Q: What does r²SCAN give for CsKPoO3 [P-3m1]?
A: The nearest neighbours (Po–O) is 1.97 Å, the nearest neighbours (K–O) is 2.73 Å and the nearest neighbours (Cs–O) is 3.25 Å.

Q: What does r2SCAN+rVV10 give for C₂H₁₀CeCl₃O₃ [P1̄]?
A: The nearest neighbours (H–O) is 0.97 Å, the nearest neighbours (H–C) is 1.09 Å, the nearest neighbours (H–Cl) is 2.08 Å and the nearest neighbours (Ce–O) is 2.48 Å.

Task: estimate the r²SCAN result for Li6Zr2O7 [C2/c].
Answer: nearest neighbours (Li–O) 1.94 Å and nearest neighbours (Zr–O) 2.04 Å

Task: estimate the r²SCAN result for AlGa₂YZn [I4̄m2].
Answer: nearest neighbours (Ga–Ga) 2.41 Å, nearest neighbours (Ga–Al) 2.55 Å, nearest neighbours (Zn–Ga) 2.55 Å and nearest neighbours (Y–Ga) 3.15 Å

Q: What does r²SCAN give for CsF₆Na₂Np [R3]?
A: The nearest neighbours (Na–F) is 2.24 Å, the nearest neighbours (Np–F) is 2.31 Å and the nearest neighbours (Cs–F) is 2.93 Å.

Task: estimate the r²SCAN result for Na₂Sn₃Zn [Cm].
Answer: nearest neighbours (Zn–Sn) 2.70 Å and nearest neighbours (Na–Sn) 3.31 Å

Task: estimate the r2SCAN+U+rVV10 result for BrCsI₂Mn [I4cm].
Answer: nearest neighbours (Mn–Br) 2.51 Å, nearest neighbours (Mn–I) 2.87 Å and nearest neighbours (Cs–I) 3.82 Å

Q: What does r2SCAN+rVV10 give for Ce₃GeS₈Tl₃ [R3̄m]?
A: The nearest neighbours (Ge–S) is 2.72 Å, the nearest neighbours (Ce–S) is 2.75 Å and the nearest neighbours (Tl–S) is 3.18 Å.

Task: estimate the r²SCAN result for In₅MgS₈ [F4̄3m].
Answer: nearest neighbours (Mg–S) 2.48 Å and nearest neighbours (In–S) 2.53 Å

Q: What does r²SCAN give for B₄Co₁₁Dy₃ [P6/mmm]?
A: The nearest neighbours (Co–B) is 2.04 Å, the nearest neighbours (Co–Co) is 2.41 Å and the nearest neighbours (Dy–Co) is 2.87 Å.

Q: What does r2SCAN+rVV10 give for C₃₈H₁₆Cl₈O₄S₄ [P1̄]?
A: The nearest neighbours (C–H) is 1.08 Å, the nearest neighbours (C–O) is 1.22 Å, the nearest neighbours (C–C) is 1.34 Å, the nearest neighbours (C–Cl) is 1.70 Å and the nearest neighbours (C–S) is 1.72 Å.

Q: What does r²SCAN give for Nb5Cu [Cmmm]?
A: The nearest neighbours (Nb–Nb) is 2.74 Å and the nearest neighbours (Nb–Cu) is 2.78 Å.